According to PBE+D4, InGaAl2N4 (Cm) (+3% uniaxial strain along [001]) has an energy relative to the unstrained cell of 8.589 meV/atom and a uniaxial stress, positive in tension of 7.591 GPa.
According to DFT-PBEsol, monoclinic Au3Cu5Sn8 (No. 6) (+1% [001] uniaxial strain) has a density of states within about 0.4 eV of the Fermi level of 0.326 states/eV per atom, an energy relative to the unstrained cell of 0.915 meV/atom and a uniaxial stress, positive in tension of 1.391 GPa.
At the DFT-r2SCAN level, monoclinic Sc2InAl3Mg3O12 (No. 8) ((001) biaxial strain, ε = +1.5%) shows a volume of 11 Å³/atom.
According to DFT-PBEsol, YIn2AlN4 (I4/mmm) (remark: doubtful: the gap is so narrow that the bands may be inverted) has a hole mass (harmonic mean over directions) of 0.524 m_e.
At the DFT-PBE level, orthorhombic Ba3HfF10 (No. 47) shows a volume of 16 Å³/atom.
According to DFT-PBEsol, Pb4Sn3Se7 (R3m) (remark: doubtful: it includes the strain energy of another functional's geometry) has an energy relative to the R-3m order with 43% unlike pairs of -0.669 meV/atom.
According to PET-OMat-S+D3(BJ) (machine-learned potential), trigonal HfSnS4 (No. 156) has a formation energy of -1.1 eV/atom.
At the DFT-PBEsol level, cubic ordered Mg0.75Zn0.25O (No. 221) (-1.2% [111] uniaxial strain) shows a lowest optical phonon at the zone centre (negative if imaginary) of 183.1 cm⁻¹, a mean electronic relative permittivity of 3.700, a long-wavelength refractive index (mean over directions) of 1.923 and a birefringence (extraordinary less ordinary index) of -0.008.